crystal	case	method	remark	result
fluorinated silica glass (SiOF) at 7 at.% F (simulated as Si₃₆F₈O₆₈)	reaction Si-F + HF → Si-F + HF of one molecule with one Si-F bond, for one representative 1.58 Å bond, attacked Si with Si–F 1.58 Å and Si–O 1.60, 1.61 and 1.61 Å, leaving F bonded to 1 Si	PBE0-D3(BJ) on r2SCAN+rVV10 geometries	the same calculation in r2SCAN+rVV10 missed its lab check on reaction energies; the glass is a bond-switching model; an exchange, so it measures only a rearrangement of the glass	reaction energy ΔE (from the isolated molecule and bare glass, byproduct released as gas, negative if favorable) 0.00 eV
CH₃NH(ads) → CH₃(ads) + NH(ads) on γ-TiAl(110) with Al termination	-	rev-vdW-DF2	not checked against measurements	energy of reaction with all species adsorbed separately -0.43 eV
*SiHN(C(CH₃)(NCH(CH₃)₂))(CH(CH₃)₂) → *SiN(C(CH₃)(NCH(CH₃)₂))(CH(CH₃)₂) + *H step on cobalt (0001)	-	rev-vdW-DF2	not checked against measurements	energy of reaction with all species adsorbed separately -0.36 eV
reaction Cu(CF3C(O)CC(CF3)O)(hfac)* → Cu(hfac)* + CF3C(O)CC(CF3)O* on Cu(111)	hfac: hexafluoroacetylacetonate	optB88-vdW//rev-vdW-DF2	this method puts whole depositions too far uphill	energy of reaction with all species adsorbed separately 0.16 eV